Simulation summary

r²SCAN+rVV10 predicts that a (110)-oriented surface of Ta2CrB2 (#127) (treated as non-magnetic) has a surface energy of 4.30 J/m².
DFT-r2SCAN predicts that a (001)-oriented surface of Fe5Ni6Ge (#123) has a surface energy of 1.92 J/m².
DFT-r2SCAN gives a (213)-oriented surface of YIrSi3 (#107) a surface energy of 1.43 J/m².
DFT-r2SCAN gives a (31-1)-oriented surface of HfNb3C4 (#12) a surface energy of 1.65 J/m².